Calculated properties

rev-vdW-DF2 gives the band of the Ta-O stretch of OH bonded to Ta (mixed with the bend of OH bonded to Ta; the higher in wavenumber of 2 such; one mode per cell) at the reacting site before the step Ta-O-H* + HfCl4 → Ta-O-HfCl3* + HCl (earlier: TaCl5 binds at O-H and loses Cl as HCl, then H2O replaces the grafted group's Cl with OH, releasing HCl (four times)) on hydroxylated (101) face of α-cristobalite SiO2 with 4.9 OH nm⁻² present as single silanols (1.6 nm² cell) an average length of the stretching bonds of 1.891 Å. rev-vdW-DF2 predicts that the band of the antisymmetric N-H stretch of hydrogen-bonded NH2 bonded to Hf and Si (one mode per cell) at the reacting site after the step N-HfCl3* + N2H4 → N-HfCl2(NHNH2)* + HCl (earlier: HfCl4 binds at N-H and loses Cl as HCl) on β-Si3N4(0001) with 6.0 NH2 and 6.0 NH per nm² (1.5 nm² cell) (remark: the product may have lower forms) has an average length of the stretching bonds of 1.027 Å.